Crystal & Symmetry & System & Functional & Remark & Result \\
\hline
low-density a-InGaZnO4 model with ρ = 4.75 g·cm⁻³ & - & O atom (bonded to 2 In and 1 Ga; 3.94 Å from the defect) at interstitial H (charge +1; as a hydroxyl; nearest metals In at 2.6 Å, In at 2.6 Å, Ga at 2.8 Å, Zn at 3.4 Å and In at 3.5 Å) & r2SCAN & not checked against measurements; a learned potential made the glass; without the cell's charged background, about 0.2 eV higher per unit of positive charge; with the core hole its sign may differ & initial-state O 1s core-level binding energy shift relative to the O average in the defect-free film -0.07 eV; O 1s binding energy shift in the initial-state approximation, relative to the same atom without the defect -0.02 eV \\
O vacancy occupied by a single H atom in amorphous In-Sn-Zn-O (In:Sn:Zn = 3:1:2) & - & - & r2SCAN & a learned potential made the glass; not checked against measurements; in r2SCAN it would probably ionise first at some sites & site-to-site spread (SD) of the lowest single-jump barrier, metal-site H to OH, q = +1 0.55 eV; standard deviation over sites of the lowest single-hop migration barrier for H moving between metal atoms, charge state +1 0.73 eV \\
Br_N defect in a freestanding h-BN monolayer & - & - & r2SCAN+rVV10 & a lower bound, as the guest's own compounds aren't counted; not checked against measurements & E_form (neutral, B-rich, solid Br reservoir) 2.72 eV; E_form (neutral, N-rich, solid Br reservoir) 5.41 eV \\
the reaction Mo(CH3C(O)CHC(CH2)O)* → Mo* + CH3C(O)CHC(CH2)O* on Mo(111) & - & - & rev-vdW-DF2 & this method missed its lab check; the barrier may be far too high, as the path may not begin at the reactant's lowest pose & intrinsic activation energy of the surface step, from the adsorbed reactant 0.41 eV \\
substitutional Al on Ru sites at the RuAl(110)/TiN(111) interface (Ti-terminated TiN) & - & one antisite atom per 1.64 nm², matched at 13:21 surface cells, rotated by 11.3°, TiN strained by 1.7% and -1.2% & RPBE & the same calculation in r2SCAN missed its lab check; an idealized interface, with no sites tried inside the TiN; the conductor would break within itself first & change in work of separation per antisite atom from the Rice–Wang model, antisite on the RuAl fracture surface, negative for embrittlement -0.87 eV \\
HfCp2Me2 adsorbed on W(110), with half a layer of O in threefold hollows (2×1) & - & coverage 0.88 per nm², intact & r2SCAN+rVV10 & at best metastable, as a reacted form is lower in r2SCAN+rVV10 & E_def,surf 0.15 eV; adsorbate distortion energy 1.42 eV; interaction energy between the deformed adsorbate and the deformed surface -2.91 eV; non-local dispersion part of the adsorption energy -0.80 eV \\
Al3Ta & I4/mmm & Ta vacancy defect (Vac_Ta), D022 structure & RPBE + defect scattering theory & not checked against measurements; only the initial slope, as a whole at.% may add far less; spin-orbit coupling would change it & isotropic average of the dilute-limit defect resistivity per at.% 79.2 μΩ cm per at.% \\
2H-AlN & - & substitutional As impurity at the N site (As_N), charge 0, atom: N with 4 Al at 1.91 to 1.92 Å, 4.9 Å from the defect & r2SCAN & - & N Bader charge q (ground state) -2.41 e; defect-induced change in the Bader charge on nitrogen -0.01 e \\
HF on CH3-passivated amorphous SiO2 with 4.1 Si-bound CH3 groups per square nanometre & - & coverage 0.69 per nm², intact & ωB97M-V//r2SCAN+rVV10 & not checked against measurements; one small patch, and a learned potential made the glass & adsorbate binding energy Eb (more negative = stronger binding) -0.42 eV \\
an isolated pair of neutral Mg and Sr atoms & - & lowest electronic state found, classical scattering by the repulsive part of the potential, by centre-of-mass energy & scalar-relativistic LDA & not checked against measurements & transport cross-section σtr at E = 100 eV 3.76 Å²; transport cross-section σtr at E = 300 eV 2.01 Å²; transport cross-section σtr at E = 1000 eV 0.978 Å²; transport cross-section σtr at E = 3000 eV 0.447 Å² \\
gaseous LuS & - & name: lutetium monosulfide & binary-encounter-Bethe (BEB) theory on Hartree-Fock orbitals with an ωB97M-V threshold & not checked against measurements; Hartree-Fock's electronic state may differ from DFT's & 50 eV total electron ionisation (EI) cross-section 10.2 Å²; 70 eV total electron ionisation (EI) cross-section 10.0 Å²; 100 eV total electron ionisation (EI) cross-section 9.23 Å²; 200 eV total electron ionisation (EI) cross-section 7.02 Å²; 500 eV total electron ionisation (EI) cross-section 4.24 Å²; 1000 eV total electron ionisation (EI) cross-section 2.71 Å² \\
diffusion of the Si self-interstitial along the metastable form of the coincidence interface of Si-terminated NiSi2(111) with N-terminated TiN(111) & - & matched at 7:12 surface cells, rotated by 10.9°, TiN strained by -2.8% and -2.8% & r2SCAN & this method missed its lab check; an idealized interface; a path might leave an antisite behind; the defect's lowest form includes an antisite, and might come apart; the clean interface may be only metastable & migration barrier along the easiest direction, referenced to bulk 0.28 eV; migration barrier in the easiest direction minus the bulk's, plus the segregation energy -3.88 eV \\
β-Si3N4 & P6_3/m & substitutional Ge impurity at the N site (Ge_N), charge -2, spin 1/2, on the N site with 3 Si at a mean 1.74 Å, about Cs symmetry, nucleus: N with 3 Si at 1.67 to 1.83 Å, 1.83 Å from the atom with the most spin, mean of 2 alike & DD-PBE0 on HSE06 geometries & this charge is never the stable one & a_iso(¹⁴N) 65.8 MHz; ¹⁴N dipolar HFCC A_dip (A∥ = A_iso + 2A_dip) 3.76 MHz; e²Qq/h (¹⁴N) -1.80 MHz; integrated spin magnetization in the atom's Voronoi volume 0.101 electrons \\
cleavage of the Si-N bond in Si(OH)3-NH2 (a Si3N4 model cluster) by aqueous F⁻ & - & 3 further explicit waters, etchant at 1 mol/L, associative path & r2SCAN-D4/SMD//B3LYP-D4 & this method missed its lab check; the change with temperature is unreliable; ωB97M-V's Si-N barriers are far below those from measured etch rates & log10 of the per-bond transition state theory rate in s⁻¹ at 80 °C in 1 M etchant 6.3 \\
vacuum-separated HfO2 (100) slab containing 6 cation planes and constructed from the antipolar orthorhombic structure (space group Pbca) & - & indexed on a 10.0 × 5.2 × 5.0 Å cell, with 1 × (O added as a peroxide) on each face per 26 Å² cell & r2SCAN+rVV10 & not checked against measurements & average Bader charge per cation in cation layer 1 from each surface, both sides averaged 2.62 e; average Bader charge per cation in cation layer 2 from each surface, both sides averaged 2.66 e; average Bader charge per cation in cation layer 3 from each surface, both sides averaged 2.66 e \\
CHCHCHCHCH/Ni(111) adsorption system & - & - & RPBE//rev-vdW-DF2 & the same calculation in rev-vdW-DF2 missed its lab check & ΔE_form (ref. CH4(g) and H2(g)) 6.82 eV \\
homogeneous gas reaction in which W(CO)5 oxidatively adds H2O to afford WH(OH)(CO)5 & - & - & ωB97X-D3(BJ) & - & entropy change from separated reactants to the transition state on the singlet potential energy surface at 298 K and 1 bar -131.9 J/(mol K); ZPE(TS) − ΣZPE(isolated reactants) for the singlet path -6.1 kJ/mol \\
amorphous In-Ga mixed oxide with a molar In-to-Ga ratio of 1:1 & - & O atom (bonded to 1 In and 2 Ga; 2.56 Å from the defect) at an O vacancy holding one H (charge -1; as H on metal; the missing O was bonded to 3 In; nearest metals In at 1.6 Å, In at 2.1 Å, Ga at 3.1 Å, In at 3.5 Å and In at 3.6 Å) & r2SCAN & not checked against measurements; a learned potential made the glass; it may ionize in a larger cell; metals trap two of the electrons, and in HSE06 such forms are almost never as stable as charge +1; without the cell's charged background, about 0.2 eV higher per unit of positive charge; with the core hole its sign may differ & initial-state O 1s core-level binding energy shift relative to the O average in the defect-free film 0.35 eV; O 1s binding energy shift in the initial-state approximation, relative to the same atom without the defect -0.03 eV \\
freestanding ZrO2 membrane with (111) faces and 5 cation layers, derived from the polar oIII polymorph (Pca2_1) & - & polar axis c, 1×2 cell, with 1 × (O²⁻ added on the positive face and O²⁻ taken off on the negative face) per 92 Å² cell & r2SCAN+rVV10 & not checked against measurements & avg. O bond length (O CN = 2, negative polar face) 2.02 Å; average partial charge (Bader) of O with cation coordination number 2 at the negative polar surface -1.28 e; avg. O bond length (O CN = 3, negative polar face) 2.17 Å; average partial charge (Bader) of O with cation coordination number 3 at the negative polar surface -1.34 e; avg. O bond length (O CN = 4, negative polar face) 2.19 Å; average partial charge (Bader) of O with cation coordination number 4 at the negative polar surface -1.35 e \\
bare ruthenium(0001) & - & tetrakis(dimethylamido)hafnium adsorbed on a full inhibitor layer of trichloro(propyl)silane (bound by Si(nPr)Cl3 → SiC3H7Cl* + 2 Cl*; 1.3 per nm²), less one molecule per cell,, 1.57 nm² cell & r2SCAN+rVV10 & not checked against measurements; the inhibitors move aside, over an unknown barrier & molecular E_ads, negative for exothermic adsorption -4.05 eV \\
LaCl3(10-10) & - & reaction La* + 3 Cl* → La vacancy + LaCl3(g) at a top La atom (originally bonded to 8 Cl), 1.96 nm² cell & HSE06-D3(BJ)//r2SCAN+rVV10 & not checked against measurements & energy cost of releasing the etch product from the surface into the gas phase 5.10 eV \\
zinc-blende BP & F-43m & interstitial Ni, neutral, 1e20 defects/cm³ & r2SCAN + T-matrix and Boltzmann transport & this method missed its lab check & lattice thermal conductivity at room temperature with defect scattering from force-constant changes only (defect mass neglected) 233 W m⁻¹ K⁻¹ \\
amorphous indium gallium zinc oxide (In:Ga:Zn = 2:1:2 in atomic ratio) with interstitial hydrogen & - & mean over samples & HSE06 & a learned potential made the glass; the activation energy is too high, to judge by measurements & Em (long-range, from the deepest site), q = +1 1.35 eV \\
Ge(100)-(2×1), with one H on each dimer atom & - & loss peak (mostly the Ge-H stretch of GeH bonded to three Ge) in the infrared difference spectrum (after less before, reacting groups only, field normal to the surface, 20 cm-1 line width) of the step Ge-H* + SiMe3(NMe2) → Ge-SiMe3* + HNMe2, 1.3 nm² cell & r2SCAN+rVV10 & not checked against measurements; this method's intensities are noisy on Si and Ge, and weak ones by twofold or more; the product may have lower forms & IR intensity loss per cell (equivalent single line of the same peak height) 28 km/mol \\
polar orthorhombic (Pca21) ZrO2 with Sr on 6.25% of the cation sites and compensating vacancies on 3.12% of the O sites & - & (111) film at 0% biaxial strain, one quasi-random Zr30Sr2O62 cell & LDA & not checked against measurements & average clamped static dielectric constant 25.2; static dielectric constant normal to the film at fixed strain 26.4; mean electronic dielectric constant 5.35; ε11^S (static, a = long axis) 21.7; b-axis static k value at fixed strain 25.5; polar-axis (c) static dielectric constant, strain-clamped 28.4 \\
amorphous In-Ga-Zn-O (In:Ga:Zn = 4:2:3) & - & Ga atom (bonded to 5 O at 1.89 to 2.14 Å), defect-free, quenched sample 1 & r2SCAN & such values missed their lab check; a learned potential made the glass & nuclear quadrupole coupling constant C_Q of ⁷¹Ga 4.6 MHz; quadrupole asymmetry parameter η 0.76 \\
anatase TiO2 (112) (bulk I41/amd, free-standing slab, 6 cation layers) & - & with 1 HCl taken up on each face per 29 Å² cell & r2SCAN+rVV10 & not checked against measurements & average Bader charge per cation in cation layer 1 from each surface, both sides averaged 2.28 e; average Bader charge per cation in cation layer 2 from each surface, both sides averaged 2.35 e; average Bader charge per cation in cation layer 3 from each surface, both sides averaged 2.36 e \\
cubic GaP & - & - & r2SCAN + Boltzmann transport (3- and 4-phonon and isotope scattering) & only informally compared with measurements & lattice thermal conductivity (T = 300 K, boundary mean free path Λb = 20 nm) 8.02 W m⁻¹ K⁻¹; lattice thermal conductivity (T = 300 K, boundary mean free path Λb = 100 nm) 22.2 W m⁻¹ K⁻¹; lattice thermal conductivity (T = 300 K, boundary mean free path Λb = 1000 nm) 58.7 W m⁻¹ K⁻¹ \\
gas-phase dissociative electron attachment e⁻ + Sn(OH)(dmamp) → Sn(OH) + dmamp⁻ & - & dmamp: 1-dimethylamino-2-methyl-2-propoxo & ωB97M-V//ωB97X-D3(BJ) & not checked against measurements & minimum energy thermochemically required for the reaction at 0 K 2.28 eV \\
gas-phase dissociative ionization e⁻ + SH(OMe) → SH⁺ + OCH3 + 2 e⁻ & - & - & ωB97M-V//ωB97X-D3(BJ) & not checked against measurements & minimum energy thermochemically required for the reaction at 0 K 12.92 eV \\
transition state for the gas-phase silylation reaction PtCl2(CO)2 + Si2H6 → Pt(SiH3)Cl(CO)2 + SiH3Cl & - & singlet path, step 2 of 2 & ωB97X-D3(BJ) & - & Si–Cl distance (bond formed in the reaction) 2.29 Å; silicon-chlorine bond order from Mayer analysis for the bond that the reaction forms 0.80 \\
O-vacancy defect near the interface between SiO2 and Si(111) & - & 1.0 Å into the amorphous SiO2 from interface 2, at a site bonded to 2 Si & r2SCAN & one site in one model; shallow levels aren't counted & charge state stable for all Fermi levels in the Si band gap 0.00 e \\